DFT results

Within DFT-HSE06, a Ga-for-Sn substitution (Ga_{Sn}) in cubic CuSn2 (No. 225) (1 in 16) (remark: doubtful) is found to have a density of states within about 0.4 eV of the Fermi level of 0.405 states/eV per atom.

In2Ga2N3As (R3m) was studied in DFT-HSE06, where its density of states within about 0.4 eV of the Fermi level equals 0.053 states/eV per atom.

A neutral S-site vacancy (V_{S}) (site 6 of 6) in rhombohedral Zn7S6Te (No. 160) (42-atom cell, from the pure elements) was studied in r2SCAN+D3(BJ), where its defect formation energy equals 4.07 eV.

the (10-10) trigonal Sc2Au3In surface (No. 164) (4.1 Å film) was studied in DFT-r2SCAN, where its density of states within about 0.2 eV of the Fermi level equals 0.815 states/eV per atom.

Within BEEF-vdW, Mg substituting for Bi in LuBi2O4At (P4/mmm) (1 in 8) (remark: doubtful: it includes the strain energy of another functional's geometry) is found to have a substitution energy of -1.67 eV.

Within DFT-HSE06, the (11-20) trigonal Ru3Ir2Ni surface (No. 156) (5.4 Å film) is found to have a work function of 4.70 eV.

the (10-10) hexagonal Y3PdAl5 surface (No. 189) (18.1 Å film) was studied in DFT-r2SCAN, where its mean distance to the nearest neighbour equals 2.779 Å, its distance between the film's outermost nuclei equals 16.94 Å and its shortest distance between two atoms equals 2.683 Å.

Within SCAN+rVV10, the (101) scheelite-type LiBiF4 surface (9.6 Å film) is found to have an electron affinity of 1.99 eV.

Within DFT-HSE06, In substituting for Si in Si2GeSn (Fmm2) (1 in 16) is found to have a computed widest gap near the Fermi level of 0.362 eV and a computed gap between filled and empty levels of 0.000 eV.

Within HSE06+D3(BJ), Zn substituting for Ga (site 1 of 3) in InGa3Te4 (P63mc) (1 in 18) is found to have a computed widest gap near the Fermi level of 0.539 eV and a computed gap between filled and empty levels of 0.000 eV.

Within N12, orthorhombic Sc2Hf3Zr3N8 (No. 69) is found to have a density of states within about 0.4 eV of the Fermi level of 0.290 states/eV per atom and an energy of mixing from ScZr3N4 and ScHf3N4 in the Pm-3m structure of -0.702 meV/atom.

Within DFT (LDA), cubic Ca3ZnN (No. 221) is found to have a density of states within about 0.4 eV of the Fermi level of 0.651 states/eV per atom.

A neutral Ge-site vacancy (V_{Ge}) (site 1 of 3) in monoclinic Ge5Te6 (No. 12) (33-atom cell) was studied in DFT (LDA), where its density of states within about 0.4 eV of the Fermi level equals 0.580 states/eV per atom.

the (010) monoclinic ZrNbNiP surface (No. 11) (8.9 Å film) was studied in HISS, where its work function equals 3.70 eV.

Within DFT-PBEsol, trigonal Ta7BiGa4C4 (No. 164) (far pair) is found to have a density of states within about 0.4 eV of the Fermi level of 0.404 states/eV per atom.

Within N12, monoclinic Ca2ScOsO6 (No. 14) (remark: not the ground state) is found to have a largest spin moment on one atom of 1.923 μB.

NiAs-type zirconium monotelluride was studied in HISS+SOC, where its computed band gap equals 0.00 eV.

the (100) tetragonal RuNbO4 surface (No. 113) (9.6 Å film) was studied in DFT-PBEsol, where its surface energy equals 1.51 J/m².

SrCaRu2Ge2 (P4mm) was studied in DFT-r2SCAN, where its density of states within about 0.4 eV of the Fermi level equals 0.394 states/eV per atom.

Within DFT-r2SCAN, monoclinic MgAg5Ga6 (No. 12) is found to have a density of states within about 0.4 eV of the Fermi level of 0.306 states/eV per atom.

A Sn-for-Si substitution (Sn_{Si}) in orthorhombic Ti5GeSi2 (No. 69) (1 in 8) was studied in DFT-r2SCAN, where its substitution energy equals 1.93 eV.

tetragonal BaAu3Si (No. 107) was studied in MGGAC, where its density of states within about 0.4 eV of the Fermi level equals 0.391 states/eV per atom.

Au4Li3 (Immm) was studied in r2SCAN+SOC (remark: doubtful: it includes the strain energy of another functional's geometry), where its energy of formation equals -0.48 eV per atom.

Sb substituting for Te (next to 3 Ti) in TiPtTe4 (P-3m1) (1 in 16) was studied in r2SCAN+D3(BJ), where its lattice constant a equals 3.933 Å, its lattice constant c equals 11.77 Å, its mean distance from the doped site to its 3 nearest neighbours equals 2.791 Å and its change in volume per atom equals -0.841 %.